| compound | symmetry | functional | mean Bader basin volume V$_{Bader}$ of Y [Å3] | mean Bader basin volume V$_{Bader}$ of Cu [Å3] | mean Bader basin volume V$_{Bader}$ of Zn [Å3] |
|---|---|---|---|---|---|
| Y2Cu7Zn3 | P2/m | r2SCAN | 15.6 | 14.8 | 15.4 |